First-principles data

TaWGe (P31m, no. 157), point defect Hf(Ta), 1 in 9 / rev-vdW-DF2 (remark: doubtful: it includes the strain energy of another functional's geometry) / substitution energy: -0.68 eV
In3Cu2Co2Sb3 (P3m1), Ru substituting for Co (next to 1 Cu, 1 In and 6 Sb), 1 in 6 / vdW-DF-cx / DOS within ~0.4 eV of E_F: 0.488 states/eV per atom